Simulation summary

RPBE//r2SCAN+rVV10 run on (100)-oriented β-ZrF4 surface, reaction Zr(OCH3)2* + 2 F* → Zr vacancy + ZrF2(OCH3)2(g) at a top Zr atom (originally bonded to 6 F), 1.54 nm² cell (remark: not checked against measurements; a state may be metastable) finished: desorption energy of the etch product = 0.86 eV
r2SCAN+rVV10 run on α-Al2O3(0001) slab with a fluorinated surface holding 10.2 F per nm², reaction Al* + 3 F* → Al vacancy + AlF3(g) at a top Al atom (originally bonded to 3 F and 3 O), in a rebuilt form of the surface, 1.37 nm² cell (remark: not checked against measurements; the starting site has a lower form; the surface has many rebuilt forms, and lower ones may exist) finished: desorption energy of the etch product = 4.73 eV
HSE06-D3(BJ)//r2SCAN+rVV10 run on chlorinated m-HfO2(-111), Cl areal density 9.2 × 10¹⁴ cm⁻², reaction Hf(NMe2)4* → Hf vacancy + Hf(NMe2)4(g) at a top Hf atom (originally bonded to 4 O and 3 Cl), 1.31 nm² cell (remark: not checked against measurements; a state may be metastable; includes the strain of a crowded layer; may include a rearrangement of the surface) finished: desorption energy of the etch product = 1.21 eV
ωB97M-V//r2SCAN+rVV10 run on α-phase AlF3(11-20), reaction AlCl3* → Al vacancy + AlCl3(g) at a top Al atom (originally bonded to 5 F), 1.39 nm² cell (remark: not checked against measurements; a state may be metastable) finished: desorption energy of the etch product = 2.75 eV
RPBE//r2SCAN+rVV10 run on bare (111) facet of bixbyite-structured In2O3, reaction InCl3(THF)2* + 3 H* (on O) → In vacancy holding 3 H + InCl3(THF)2(g) at a top In atom (originally bonded to 5 O), 1.78 nm² cell (remark: not checked against measurements; a state may be metastable) finished: desorption energy of the etch product = -0.08 eV
HSE06-D3(BJ)//r2SCAN+rVV10 run on SnF4(001), reaction Sn(acac)3* + F* → Sn vacancy + SnF(acac)3(g) at a top Sn atom (originally bonded to 6 F), 1.65 nm² cell (remark: not checked against measurements; a state may be metastable; crowded by its periodic images) finished: desorption energy of the etch product = 3.69 eV
HSE06-D3(BJ)//r2SCAN+rVV10 run on amorphous form of ZrF4, reaction Zr(acac)2* + 2 F* → Zr vacancy + ZrF2(acac)2(g) at a top Zr atom (originally bonded to 6 F), 1.39 nm² cell (remark: not checked against measurements; a state may be metastable; crowded by its periodic images; one site of one small amorphous model) finished: desorption energy of the etch product = 3.52 eV
ωB97M-V//r2SCAN+rVV10 run on clean wurtzite ZnO(10-10) surface, reaction ZnCl2(CH3CN)2* + 2 H* (on O) → Zn vacancy holding 2 H + ZnCl2(CH3CN)2(g) at a top Zn atom (originally bonded to 3 O), 1.34 nm² cell (remark: not checked against measurements; a state may be metastable) finished: desorption energy of the etch product = 3.20 eV
r2SCAN+rVV10 run on fluorinated β-Ga2O3(010) with 11.6 F/nm², reaction Ga(DME)* + 3 F* → Ga vacancy + GaF3(DME)(g) (DME = 1,2-dimethoxyethane) at a top Ga atom (originally bonded to 3 F and 2 O), 1.37 nm² cell (remark: not checked against measurements; the surface is metastable, as it has a lower form) finished: desorption energy of the etch product = 5.57 eV
r2SCAN+rVV10 run on anatase TiO2(101) covered with 10.3 F per nm², reaction Ti(CH3)* + 3 F* → Ti vacancy + TiF3(CH3)(g) at a top Ti atom (originally bonded to 4 O and 2 F), 1.16 nm² cell (remark: not checked against measurements; a state may be metastable) finished: desorption energy of the etch product = 3.69 eV
ωB97M-V//r2SCAN+rVV10 run on MnCl2 (10-14) surface, reaction Mn(acac)* + Cl* → Mn vacancy + MnCl(acac)(g) at a top Mn atom (originally bonded to 5 Cl), 1.58 nm² cell (remark: not checked against measurements) finished: desorption energy of the etch product = 2.76 eV
RPBE//r2SCAN+rVV10 run on amorphous form of HfF4, reaction Hf(C2H5)* + 3 F* → Hf vacancy + HfF3(C2H5)(g) at a top Hf atom (originally bonded to 6 F), 1.39 nm² cell (remark: not checked against measurements; one site of one small amorphous model) finished: desorption energy of the etch product = 0.67 eV
rev-vdW-DF2//r2SCAN+rVV10 run on adatom-bearing Ir(111), reaction IrCl2(CO)3* → IrCl2(CO)3(g) at the added Ir atom (originally bonded to 3 Ir), 1.59 nm² cell (remark: not checked against measurements; a state may be metastable) finished: desorption energy of the etch product = 4.29 eV
RPBE//r2SCAN+rVV10 run on CoCl2(10-14) with one added CoCl2 unit, reaction Co(py)* + 2 Cl* → CoCl2(py)(g) (py = pyridine) at the added Co atom (originally bonded to 4 Cl), 1.49 nm² cell (remark: not checked against measurements; its electronic state is in doubt) finished: desorption energy of the etch product = 0.37 eV
HSE06-D3(BJ)//r2SCAN+rVV10 run on fluorinated monoclinic ZrO2(-111), with 18.0 F per nm², reaction Zr(OCH3)2* + 2 F* → Zr vacancy + ZrF2(OCH3)2(g) at a top Zr atom (originally bonded to already come out onto the surface, 6.4 Å from its site, and has 6 F), in a rebuilt form of the surface, 1.33 nm² cell (remark: not checked against measurements; includes a rearrangement of the surface; the surface has many rebuilt forms, and lower ones may exist; the surface is metastable, as it has a lower form) finished: desorption energy of the etch product = 2.95 eV
rev-vdW-DF2//r2SCAN+rVV10 run on ZnF2(110), reaction Zn(NH3)2* + 2 F* → Zn vacancy + ZnF2(NH3)2(g) at a top Zn atom (originally bonded to 5 F), 1.65 nm² cell (remark: not checked against measurements; a state may be metastable) finished: desorption energy of the etch product = 3.41 eV
ωB97M-V//r2SCAN+rVV10 run on InF3 (01-12) surface, reaction In(hfac)* + 2 F* → In vacancy + InF2(hfac)(g) at a top In atom (originally bonded to 6 F), 1.17 nm² cell (remark: not checked against measurements) finished: desorption energy of the etch product = 4.49 eV
HSE06-D3(BJ)//r2SCAN+rVV10 run on LaCl3 (10-10) surface, reaction La(PMe3)* + 3 Cl* → La vacancy + LaCl3(PMe3)(g) at a top La atom (originally bonded to 8 Cl), 1.96 nm² cell (remark: not checked against measurements) finished: desorption energy of the etch product = 5.20 eV
r2SCAN+rVV10 run on NiCl2 (10-14) surface, reaction Ni(en)* + 2 Cl* → Ni vacancy + NiCl2(en)(g) (en = ethylenediamine) at a top Ni atom (originally bonded to 5 Cl), 1.44 nm² cell (remark: not checked against measurements) finished: desorption energy of the etch product = 3.27 eV
HSE06-D3(BJ)//r2SCAN+rVV10 run on fluorinated (110)-oriented rutile SnO2 with a surface fluorine concentration of 9.3 atoms nm⁻², reaction Sn* + 4 F* → Sn vacancy + SnF4(g) at a top Sn atom (originally bonded to 5 O and 1 F), 1.29 nm² cell (remark: not checked against measurements; sensitive to the slab's thickness) finished: desorption energy of the etch product = 5.73 eV
ωB97M-V//r2SCAN+rVV10 run on ScF3(100) at its fivefold site, reaction ScBr2* + F* → Sc vacancy + ScFBr2(g) at a top Sc atom (originally bonded to 5 F), 1.62 nm² cell (remark: not checked against measurements; a state may be metastable; the vacancy's form may be peculiar to r2SCAN+rVV10) finished: desorption energy of the etch product = 5.71 eV
r2SCAN+rVV10 run on fivefold site of GaF3(01-12), reaction Ga(Me2amd)2* + F* → Ga vacancy + GaF(Me2amd)2(g) (Me2amd = N,N'-dimethylacetamidinate) at a top Ga atom (originally bonded to 5 F), 2.01 nm² cell (remark: not checked against measurements; a state may be metastable) finished: desorption energy of the etch product = 5.05 eV